Within LDA against the same mixture relaxed again, PtAg3 in Pm-3m, no. 221 (compare: mixture) is found to have a LDA energy relative to the mixture of competing phases of 42 meV/atom.